Computed values

| compound | case | theory | remark | result |
|---|---|---|---|---|
| C + Na system (two neutral atoms in free space) | head-on impact, CM-frame energies, lowest electronic state obtained | scalar-relativistic Hartree-Fock | not checked against measurements | distance of closest approach r$_{0}$ at E = 1000 eV 0.2584 angstrom; distance of closest approach r$_{0}$ at E = 3000 eV 0.1403 angstrom |
| Ni + Sb system (two neutral atoms in free space) | head-on impact, CM-frame energies, lowest electronic state obtained | scalar-relativistic MP2 | not checked against measurements | distance of closest approach r$_{0}$ at E = 30 eV 1.339 angstrom; distance of closest approach r$_{0}$ at E = 100 eV 1.095 angstrom; distance of closest approach r$_{0}$ at E = 300 eV 0.865 angstrom |
| Ar + Hg system (two neutral atoms in free space) | head-on impact, CM-frame energies, lowest electronic state obtained | scalar-relativistic Hartree-Fock | not checked against measurements | distance of closest approach r$_{0}$ at E = 1 eV 2.607 angstrom; distance of closest approach r$_{0}$ at E = 3 eV 2.198 angstrom; distance of closest approach r$_{0}$ at E = 10 eV 1.788 angstrom; distance of closest approach r$_{0}$ at E = 30 eV 1.456 angstrom; distance of closest approach r$_{0}$ at E = 100 eV 1.126 angstrom; distance of closest approach r$_{0}$ at E = 300 eV 0.866 angstrom |
| Rb + Tl system (two neutral atoms in free space) | head-on impact, CM-frame energies, lowest electronic state obtained | scalar-relativistic Hartree-Fock | not checked against measurements; lacks spin-orbit coupling, which matters here | distance of closest approach r$_{0}$ at E = 1 eV 2.711 angstrom; distance of closest approach r$_{0}$ at E = 3 eV 2.346 angstrom; distance of closest approach r$_{0}$ at E = 10 eV 1.942 angstrom; distance of closest approach r$_{0}$ at E = 30 eV 1.591 angstrom; distance of closest approach r$_{0}$ at E = 100 eV 1.247 angstrom |